Calculated properties

Q: What does HSE06 give for the (21-31) surface plane of willemite (Zn2SiO4) (top layer Zn, then Zn and 3 O, from the bulk band edges)?
A: The VBM depth below vacuum is 8.18 eV.

Q: What does r²SCAN with HSE06 band edges give for a native fluorine interstitial (F_i) in SbO2F (#9) (remark: further charges may be stable)?
A: The charge-state transition level (-1/+1) referenced to the VBM is 1.84 eV and the charge-state transition level (-1/+1) under the CBM is 1.39 eV.

Q: What does r²SCAN with HSE06 band edges give for Sr3B6O11F2 (#4) (remark: only lower bounds)?
A: The p-type limit of EF − EV is 1.60 eV and the n-type doping limit below the CBM is 1.59 eV.

Task: estimate the r2SCAN result for the (0001) surface of NiAs-type CrSb (P63/mmc) (ending in Cr over Sb).
Answer: vacuum work function 3.34 eV